PET-MAD-S 1.6 (machine-learned potential) gives a neutral Mo-on-Nb antisite in NbWMo2 (P4/mmm) (32-atom cell, from the pure elements) a defect formation energy of 0.26 eV.